Computed values

CdZnCl₄ (P-42m); HSE06+D3; ΔE_f: -1.28 eV atom⁻¹
YNiGa₂ (Cmcm); LDA; ΔE_f: -0.72 eV atom⁻¹
SiPS (Pnna); r2SCAN; ΔE_f: -0.45 eV atom⁻¹
Bi₂Sn₂Te₃ (R-3m); r2SCAN+rVV10; ΔE_f: -0.17 eV atom⁻¹
Mg₃Ta₂W₃Au₄ (P4/mmm); r2SCAN; ΔE_f: -0.29 eV atom⁻¹
CsRbTlAsTe₃ (P2₁3); r2SCAN+rVV10; ΔE_f: -0.69 eV atom⁻¹
KInBr₂ (P2₁/m); r2SCAN+rVV10; ΔE_f: -1.30 eV atom⁻¹
ζ-Ti₄N₃; r2SCAN; ΔE_f: -1.75 eV atom⁻¹
PdPtHg₂ (I4/mmm); r2SCAN; ΔE_f: -0.13 eV atom⁻¹
Nd₃Al₅O₁₂ (Ia-3d); r2SCAN; ΔE_f: -3.50 eV atom⁻¹
Tl2O (P63mc); rev-vdW-DF2; ΔE_f: -0.64 eV atom⁻¹; vs expt.: Tl2O (R-3m): formation enthalpy = -179 kJ/mol (298 K)
RhVO₄ (Cmm2); r2SCAN+U; ΔE_f: -1.76 eV atom⁻¹
NaNi4O5 (C2/m); r2SCAN; ΔE_f: -1.23 eV atom⁻¹
Ag₃Be₈Ga₂AlO₁₄ (P-3m1); r2SCAN; ΔE_f: -2.37 eV atom⁻¹
BaS₈ (P2/c); r2SCAN; ΔE_f: -0.53 eV atom⁻¹
LuY(BO3)2 (P-1); r2SCAN0; ΔE_f: -3.40 eV atom⁻¹
Sc₂TiB₄N (R-3m); r2SCAN; ΔE_f: -1.27 eV atom⁻¹
K₅MnZrNbO₅F₆ (P-42₁m); r2SCAN+U+rVV10; ΔE_f: -3.08 eV atom⁻¹
Cu₂Si₂O₅ (I4/mmm); r2SCAN+U; ΔE_f: -2.17 eV atom⁻¹
PtSnO₄ (C2/m); r2SCAN; ΔE_f: -1.16 eV atom⁻¹
RbFe₃Te₃ (P2₁/m); r2SCAN; ΔE_f: -0.35 eV atom⁻¹
SrSnO₃ (R-3); r2SCAN+rVV10; ΔE_f: -2.49 eV atom⁻¹
BaCrTeO₆ (C2); r2SCAN; ΔE_f: -2.05 eV atom⁻¹
ScNb₃O₈ (P-4m2); r2SCAN; ΔE_f: -2.99 eV atom⁻¹
TiGeO₃ (R-3); r2SCAN; ΔE_f: -2.45 eV atom⁻¹
CsY₄BiTe₄ (R3m); r2SCAN; ΔE_f: -1.51 eV atom⁻¹
Ni2HgIn (Fm-3m); PBEsol; ΔE_f: -0.02 eV atom⁻¹
Mg₅CdS₆ (C2/m); r2SCAN; ΔE_f: -1.51 eV atom⁻¹
KCo₂Te₂ (Cmmm); r2SCAN; ΔE_f: -0.37 eV atom⁻¹
Ca₃SiO₄Br₂ (P-1); r2SCAN+rVV10; ΔE_f: -3.05 eV atom⁻¹
Y₄CON₂ (R-3m); PBEsol; ΔE_f: -1.80 eV atom⁻¹
Cu₂ZnTiTe₄ (P-42m); r2SCAN; ΔE_f: -0.52 eV atom⁻¹